## H at an interstitial site in amorphous In-Hf oxide (In:Hf = 5:1 at. ratio), 155-atom sample no. 4
HSE06 (relaxed in HSE06) + transition-state theory with r²SCAN prefactors results
remark: a learned potential made the glass; the activation energy is too high, to judge by measurements on In-Ga-Zn oxides
log₁₀(D / cm² s⁻¹) at 100 °C for E_F = E_CBM, including trapping at q = -1: -18.6
log₁₀(D / cm² s⁻¹) at 200 °C for E_F = E_CBM, including trapping at q = -1: -14.9
log₁₀(D / cm² s⁻¹) at 300 °C for E_F = E_CBM, including trapping at q = -1: -12.5
log₁₀(D / cm² s⁻¹) at 400 °C for E_F = E_CBM, including trapping at q = -1: -10.8